Relaxed structures from a DFT study of SiMe2(NMe2)2 adsorbed on bare GaAs(110)

They can include metastable forms and reference structures, such as a clean host or a free molecule. Learned potentials proposed many of the starting structures, and made any amorphous part.

A slab (As30C6Ga30H18N2Si), relaxed in r2SCAN+rVV10 with the first 24 atoms held:
87
Lattice="11.9803 0 0 0 11.2952 0 0 0 29" pbc="T T F"
As 1.997 1.584 5
As 5.99 1.583 5.001
As 9.984 1.584 5
As 1.997 7.231 5
As 5.99 7.231 5
As 9.984 7.231 5
Ga 0 0.397 5.671
Ga 3.993 0.396 5.671
Ga 7.987 0.396 5.671
Ga 0 6.044 5.671
Ga 3.993 6.044 5.671
Ga 7.987 6.044 5.671
Ga 1.996 2.787 7.159
Ga 5.99 2.787 7.159
Ga 9.984 2.787 7.159
As 0 4.211 7.239
As 3.993 4.21 7.239
As 7.987 4.21 7.239
Ga 1.997 8.434 7.158
Ga 5.99 8.434 7.159
Ga 9.984 8.434 7.158
As 0 9.858 7.238
As 3.994 9.858 7.238
As 7.987 9.858 7.238
As 2 1.394 9.208
As 5.98 1.397 9.204
As 9.977 1.397 9.217
Ga 0.007 5.673 9.217
Ga 3.989 5.669 9.213
Ga 7.993 5.681 9.209
As 5.984 7.105 9.245
As 9.989 7.103 9.231
Ga 0 11.268 9.242
Ga 7.976 11.268 9.242
As 2.006 7.113 9.25
Ga 3.991 11.242 9.305
Ga 1.995 2.765 11.237
Ga 6.001 2.799 11.209
As 3.986 4.177 11.153
As 7.996 4.206 11.151
As 11.972 4.177 11.153
Ga 9.979 2.777 11.252
Ga 5.94 8.447 11.341
Ga 9.975 8.442 11.317
As 0.01 9.844 11.258
As 7.967 9.855 11.267
Ga 2.039 8.45 11.356
As 3.998 9.95 11.422
Ga 11.917 5.963 12.737
Ga 0.01 0.419 12.78
Ga 8.005 0.46 12.764
Ga 3.96 5.952 12.755
Ga 7.98 5.985 12.752
Ga 4.054 0.411 13.255
As 10.005 1.619 13.441
As 1.96 1.673 13.408
As 6.081 1.756 13.383
As 1.939 7.085 13.435
As 5.966 7.11 13.442
As 9.96 7.181 13.452
H 3.697 8.93 14.396
H 5.938 9.839 14.396
H 2.318 9.928 14.87
C 3.327 9.624 15.149
H 4.425 3.665 15.189
N 4.223 10.801 15.204
C 5.622 10.313 15.327
H 6.29 11.147 15.545
H 2.88 3.089 15.826
H 1.485 1.148 16.029
C 3.917 3.29 16.09
H 3.292 9.088 16.104
H 5.699 9.565 16.12
H 6.538 2.753 16.195
N 4.572 2.099 16.601
Si 3.844 0.561 16.672
H 3.939 4.087 16.845
C 2.001 0.678 16.866
C 5.933 2.377 17.029
H 1.565 10.984 17.022
H 6.417 1.482 17.419
H 1.798 1.271 17.762
H 5.936 3.135 17.823
C 4.525 10.915 18.135
H 4.119 9.902 18.182
H 5.611 10.834 18.163
H 4.209 0.138 19.044

A slab (As30C6Ga30H18N2Si), relaxed in r2SCAN+rVV10 with the first 24 atoms held:
87
Lattice="11.9803 0 0 0 11.2952 0 0 0 29" pbc="T T F"
As 1.997 1.584 5
As 5.99 1.583 5.001
As 9.984 1.584 5
As 1.997 7.231 5
As 5.99 7.231 5
As 9.984 7.231 5
Ga 0 0.397 5.671
Ga 3.993 0.396 5.671
Ga 7.987 0.396 5.671
Ga 0 6.044 5.671
Ga 3.993 6.044 5.671
Ga 7.987 6.044 5.671
Ga 1.996 2.787 7.159
Ga 5.99 2.787 7.159
Ga 9.984 2.787 7.159
As 0 4.211 7.239
As 3.993 4.21 7.239
As 7.987 4.21 7.239
Ga 1.997 8.434 7.158
Ga 5.99 8.434 7.159
Ga 9.984 8.434 7.158
As 0 9.858 7.238
As 3.994 9.858 7.238
As 7.987 9.858 7.238
Ga 3.987 0.031 9.211
Ga 7.987 0.021 9.213
Ga 11.975 0.026 9.214
As 1.991 1.458 9.234
As 5.994 1.458 9.245
As 9.974 1.463 9.249
Ga 4.003 5.621 9.242
Ga 11.978 5.622 9.244
As 2.003 7.044 9.216
As 5.998 7.047 9.209
As 9.98 7.044 9.206
Ga 7.989 5.599 9.298
As 0.009 9.817 11.144
Ga 5.978 8.442 11.224
Ga 9.982 8.41 11.239
As 7.99 9.825 11.153
As 3.985 9.853 11.157
Ga 1.999 2.8 11.32
Ga 6.036 2.805 11.337
As 4.009 4.212 11.268
As 11.965 4.208 11.267
Ga 2.002 8.421 11.251
Ga 9.945 2.8 11.352
As 7.982 4.301 11.405
Ga 0.068 0.304 12.727
Ga 8.014 0.31 12.749
Ga 4 0.344 12.753
Ga 3.973 6.103 12.776
Ga 11.953 6.079 12.796
Ga 7.934 6.05 13.233
As 10.048 1.423 13.423
As 6.011 1.476 13.441
As 1.972 7.269 13.444
As 10.001 7.335 13.417
As 5.901 7.392 13.404
As 2.015 1.533 13.452
H 8.19 3.288 14.204
H 6.019 4.266 14.521
H 9.661 4.142 14.699
C 8.644 3.888 14.992
N 7.845 5.118 15.179
C 6.437 4.714 15.425
H 5.836 5.582 15.699
H 8.077 8.352 15.717
H 8.668 3.271 15.896
H 11.781 7.329 15.975
H 6.385 3.965 16.218
H 11.739 4.806 16.169
H 10.335 8.229 16.404
Si 8.473 6.074 16.625
H 6.655 7.74 16.552
C 7.745 7.776 16.582
N 10.179 6.143 16.667
C 10.948 7.377 16.685
C 11.014 4.997 16.973
H 10.423 4.091 17.108
H 8.037 8.316 17.487
H 11.367 7.556 17.685
H 11.584 5.165 17.896
H 8.113 4.067 18.106
C 7.857 5.128 18.119
H 6.775 5.203 18.244
H 8.324 5.563 19.006

A slab (As30C6Ga30H18N2Si), relaxed in r2SCAN+rVV10 with the first 24 atoms held:
87
Lattice="11.9803 0 0 0 11.2952 0 0 0 29" pbc="T T F"
As 1.997 1.584 5
As 5.99 1.583 5.001
As 9.984 1.584 5
As 1.997 7.231 5
As 5.99 7.231 5
As 9.984 7.231 5
Ga 0 0.397 5.671
Ga 3.993 0.396 5.671
Ga 7.987 0.396 5.671
Ga 0 6.044 5.671
Ga 3.993 6.044 5.671
Ga 7.987 6.044 5.671
Ga 1.996 2.787 7.159
Ga 5.99 2.787 7.159
Ga 9.984 2.787 7.159
As 0 4.211 7.239
As 3.993 4.21 7.239
As 7.987 4.21 7.239
Ga 1.997 8.434 7.158
Ga 5.99 8.434 7.159
Ga 9.984 8.434 7.158
As 0 9.858 7.238
As 3.994 9.858 7.238
As 7.987 9.858 7.238
As 1.993 1.396 9.21
As 5.996 1.397 9.216
As 9.993 1.398 9.206
Ga 0.002 5.669 9.214
Ga 3.987 5.671 9.216
Ga 7.981 5.679 9.21
As 1.987 7.111 9.248
As 5.984 7.103 9.232
As 9.989 7.106 9.244
Ga 3.991 11.27 9.243
Ga 7.997 11.268 9.241
Ga 0.003 11.245 9.301
As 4.002 4.17 11.149
Ga 1.995 2.764 11.244
Ga 9.972 2.796 11.216
As 0.004 4.178 11.154
As 7.977 4.204 11.153
Ga 5.995 2.773 11.252
Ga 5.994 8.444 11.318
Ga 10.03 8.451 11.337
As 3.98 9.851 11.262
As 8.003 9.857 11.265
Ga 1.957 8.448 11.353
As 11.977 9.948 11.41
Ga 4.059 5.955 12.731
Ga 3.977 0.427 12.787
Ga 7.966 0.455 12.77
Ga 0.027 5.958 12.75
Ga 7.99 5.988 12.75
Ga 11.924 0.394 13.247
As 5.968 1.62 13.443
As 2.025 1.68 13.422
As 9.894 1.746 13.39
As 2.058 7.076 13.425
As 10.001 7.119 13.439
As 6.01 7.18 13.451
H 0.158 8.883 14.298
H 9.983 9.884 14.507
H 1.63 9.766 14.728
C 0.618 9.525 15.048
N 11.794 10.761 15.183
C 10.38 10.361 15.406
H 9.773 11.235 15.642
H 0.382 2.683 15.713
H 2.717 0.765 15.972
H 0.66 8.959 15.985
H 10.732 2.282 16.225
H 10.315 9.642 16.227
C 11.785 2.178 16.49
Si 0.372 0.424 16.663
C 2.217 0.266 16.804
H 2.576 10.533 16.843
H 11.957 2.7 17.435
H 2.529 0.765 17.725
H 9.984 1.043 18.085
N 11.635 11.036 18.067
H 1.151 9.59 18.375
H 9.571 10.64 18.366
H 11.478 8.96 18.488
C 10.325 0.122 18.557
C 0.14 9.827 18.704
H 10.357 0.291 19.64
H 0.163 9.953 19.794

A slab (As30C6Ga30H18N2Si), relaxed in r2SCAN+rVV10 with the first 24 atoms held:
87
Lattice="11.9803 0 0 0 11.2952 0 0 0 29" pbc="T T F"
As 1.997 1.584 5
As 5.99 1.583 5.001
As 9.984 1.584 5
As 1.997 7.231 5
As 5.99 7.231 5
As 9.984 7.231 5
Ga 0 0.397 5.671
Ga 3.993 0.396 5.671
Ga 7.987 0.396 5.671
Ga 0 6.044 5.671
Ga 3.993 6.044 5.671
Ga 7.987 6.044 5.671
Ga 1.996 2.787 7.159
Ga 5.99 2.787 7.159
Ga 9.984 2.787 7.159
As 0 4.211 7.239
As 3.993 4.21 7.239
As 7.987 4.21 7.239
Ga 1.997 8.434 7.158
Ga 5.99 8.434 7.159
Ga 9.984 8.434 7.158
As 0 9.858 7.238
As 3.994 9.858 7.238
As 7.987 9.858 7.238
Ga 3.997 -0.001 9.23
Ga 7.986 0.001 9.231
Ga 11.977 0 9.23
As 1.997 1.43 9.227
As 5.991 1.436 9.233
As 9.983 1.436 9.234
Ga 0 5.643 9.238
Ga 3.994 5.644 9.234
Ga 7.987 5.642 9.235
As 1.997 7.076 9.227
As 5.992 7.076 9.232
As 9.982 7.077 9.232
As 0.004 4.213 11.237
As 3.992 4.222 11.229
As 7.986 4.213 11.236
As 3.998 9.848 11.214
As 11.978 9.85 11.214
As 7.984 9.858 11.221
Ga 2.003 2.789 11.292
Ga 5.984 2.795 11.303
Ga 9.986 2.793 11.307
Ga 1.998 8.431 11.295
Ga 5.994 8.426 11.307
Ga 9.978 8.433 11.301
Ga 3.999 0.386 12.773
Ga 7.985 0.394 12.788
Ga 11.975 0.384 12.778
Ga 11.977 6.032 12.831
Ga 7.982 6.051 12.803
Ga 3.988 6.004 12.869
As 1.997 1.562 13.436
As 1.991 7.254 13.445
As 5.987 1.58 13.46
As 9.985 1.576 13.464
As 5.99 7.238 13.469
As 9.977 7.241 13.462
H 3.831 4.734 14.572
H 0.564 4.102 14.671
H 3.577 3.185 15.387
H 0.159 5.647 15.491
C 3.895 4.211 15.574
C 0.233 4.562 15.611
H 4.96 4.23 15.835
H 11.214 4.185 15.839
H 3.608 6.841 16.088
H 11.858 2.001 16.187
H 1.04 0.688 16.369
N 3.086 4.844 16.561
C 0.63 1.583 16.857
C 3.586 6.151 16.943
Si 1.506 4.24 16.953
N 1.683 2.539 17.121
H 4.61 6.072 17.328
H 3.22 1.131 17.399
H 2.963 6.593 17.718
H 0.126 1.254 17.778
C 2.752 1.976 17.922
H 3.523 2.724 18.108
H 0.734 6.179 18.338
C 0.943 5.12 18.501
H 0.015 4.658 18.85
H 2.391 1.604 18.891
H 1.675 5.037 19.308
